Computed values

r2SCAN predicts that Rb3Ba2BiI4 [R-3m] has a density of 4.21 g/cm³, an energy above competing phases of 1 meV/atom and a cohesive energy of 3.04 eV/atom.
HSE06 predicts that Cs3Au3Sb2 [R-3m] has a calculated least direct gap of 1.80 eV, a density of 6.63 g/cm³ and an energy above competing phases of -109 meV/atom.
a study of an altermagnet's splitting in HSE06 (with r2SCAN+U's k-mesh correction) gives CrF4Tl [C2/c] a mean altermagnetic splitting in HSE06 of 0.049 eV.
r2SCAN predicts that CsLuO2 [R-3m] has a calculated band gap of 2.76 eV.
r2SCAN gives BaO6Ru2 [P6_3/mcm] a formation energy of -1.67 eV/atom.
LDA predicts that BaKNb2Se6 [Cm] has a volume of 24.7 Å³/atom.
r2SCAN+rVV10 predicts that TaTeTi [P4/nmm] has a volume of 21.2 Å³/atom.
r2SCAN gives Al2TaVW4 [P-4m2] a shear modulus of 130 GPa and a Young's modulus of 329 GPa.
r2SCAN+rVV10 predicts that Cs2CuO2Rb [P4_2/mnm] has a density of 4.79 g/cm³, an energy above competing phases of 23 meV/atom and a cohesive energy of 3.21 eV/atom.
r2SCAN+U+rVV10 predicts that Cl6FeK2 [Fm-3m] has a density of 2.63 g/cm³, an energy above competing phases of 38 meV/atom and a states at Fermi level of 0.44 per eV per atom.
HSE06 gives Tl2CdSnTe4 [I-42m] a formation energy of -0.39 eV/atom.
PBE gives KCuMnS2 [I-4m2] a formation energy of -0.77 eV/atom.
r2SCAN predicts that Re2RhAl2 [I4/mmm] (no spin) has a shear modulus of 143 GPa and a Young's modulus of 361 GPa.
r2SCAN predicts that double perovskite cesium silver indium bromide has an electronic permittivity by r2SCAN of 4.08.
PBE gives Se4Sn3 [Cmc2_1] a formation energy of -0.38 eV/atom.
PBE gives As2GeK2 [Ibam] a magnetic moment of 0.00 μB/atom.
r2SCAN+rVV10 predicts that N2OW2 [R3m] has a formation energy of -0.83 eV/atom.
r2SCAN predicts that BaHg2InTe4 [P222] has a formation energy of -0.76 eV/atom.
derived from the RPA on formation and cohesion (on PBEsol's orbitals) predicts that KN3Si2 [Cmc2_1] has a formation energy per N atom by the RPA of -2.01 eV.
PBEsol+DMFT at 600 K, paramagnetic predicts that La2Li5N4Ni2 [I4/mmm] (double counting: following, kelvin: 600) has a paramagnet's gap by DMFT of 0.0 eV, a mass enhancement by DMFT of 1.7, an electronic heat capacity coefficient γ by DMFT, per formula unit of 33.2 mJ/(mol K²), a paramagnet's largest lasting local moment along one axis by DMFT of 0.3 μB and a largest instantaneous local moment along one axis by DMFT of 0.99 μB.
r2SCAN+U+rVV10 gives manganese(II) bicarbonate [C2/c] an energy above competing phases of 28 meV/atom.
r2SCAN0 gives SrTiF6 [Fm-3m] a calculated band gap of 8.52 eV.
r2SCAN predicts that B2BeC2 [Pnma] has a volume of 7.7 Å³/atom.
r2SCAN+rVV10 gives RaS·8H2O [Amm2] a volume of 8.3 Å³/atom.